First-principles data

With r2SCAN-D4/SMD//B3LYP-D4, we obtain for the cleavage of the In–Sb bond by HCl in water for the In(OH)2(H2O)-SbH2 cluster model of InSb (pathway with the new ligand coordinating to the metal first, 3 additional explicit waters, preformed etchant complex at 1 mol/L) (remark: this method missed its lab check; the vibrations don't confirm a saddle; includes the metal's uptake of water; the metal may hold too few waters) a ΔG(separated reactants → In-Sb cleavage TS3) at 25 °C of 8.9 kJ/mol.
With ωB97M-V/C-PCM//B3LYP-D4, we obtain for the hafnium silicate model compound Si(OH)3-OHf(OH)3 undergoing Si–O cleavage by H3PO4 in aqueous medium (3 extra explicit H2O, [etchant] = 1 M, associative pathway) (remark: this method missed its lab check; in ωB97M-V/SMD it lies below a neighboring minimum, so is no barrier from that side; includes the metal's uptake of water; the metal may hold too few waters; forms with a further bridge, which can be much lower, were left out) a free energy of the H-transfer transition state TS3 relative to the isolated reactants at 25 °C of -25.8 kJ/mol.